compound	symmetry	theory	result
Cs3Fe2F9	No. 194	HSE06 hybrid DFT	calculated least direct gap 5.31 eV
ZnCoO(PO4)	No. 2	HSE06 hybrid DFT	sizes of the largest moments within atomic spheres (Co) 3.02 μB
SrPdPtIn2	No. 129	r2SCAN meta-GGA	width of hyperbolic range 0.00 eV; mean interband ε2 from 800 to 2500 nm 40
NaMg2(SO3)2(OH)·H2O	No. 2	r²SCAN+rVV10	energy above hull 50 meV/atom; cohesive energy 4.39 eV/atom; density 2.56 g/cm³
CsTl2F7	Cmmm	r2SCAN meta-GGA	hole mass (along a) 4.2 m_e; hole mass (along b) 7.6 m_e; hole mass (along c) 10 m_e
TlCdAlF6	No. 74	r2SCAN meta-GGA	electron mass (along a) 0.77 m_e; electron mass (along b) 0.90 m_e; electron mass (along c) 1.9 m_e
C14H15ClHg2I2N2OS	No. 2	r²SCAN+rVV10	quadrupole coupling size (S) 32.6 MHz; highest NQR line (S) 16.5 MHz; field gradient Vzz (Cl) 16.4 ×10²¹ V/m²; field gradient's asymmetry (Cl) 0.15; quadrupole coupling size (Cl) 32.4 MHz; highest NQR line (Cl) 16.2 MHz
Na4Sc3SbSe8	R-3m	r2SCAN meta-GGA	volume 23.7 Å³/atom
Ca2Ni2Ge	No. 43	r2SCAN meta-GGA	shear modulus 29.7 GPa; Young's modulus 77.8 GPa; Poisson ratio 0.31; density 4.71 g/cm³; hydrostatic bulk modulus 67.3 GPa; universal anisotropy index 0.34
CaCu4Al8	No. 139	r2SCAN meta-GGA	colour CIELAB (L*) 85; colour CIELAB (a*) 0.00; colour CIELAB (b*) -4; colour CIELAB (C*) 4
CoRh3	No. 221	r2SCAN meta-GGA	absorption of a small sphere in water (400 to 700 nm) 8.0 μm²/μm³; absorption of a small sphere in water (700 to 1350 nm) 1.9 μm²/μm³
CeWO5	No. 15	r²SCAN shifted to the HSE06 gap	refractive index at long wavelengths 2.36; electronic permittivity 5.55; refractive index at 589 nm 2.50; birefringence at long wavelengths 0.331; birefringence at 589 nm 0.389; Abbe number 12